Simulation summary

crystal & space group & system & functional & E$_{sol}$(Ge_C) [eV] & C-site substitutional solution enthalpy of Ge at solute saturation [eV] & volume change per Ge atom substituting for C [Å^3] \\
\hline
hafnium aluminum carbide (Hf$_5$Al$_2$C$_3$) & R$\bar{3}$m & dilute solid solution of germanium & r2SCAN meta-GGA & 1.59 & 3.02 & 14.2 \\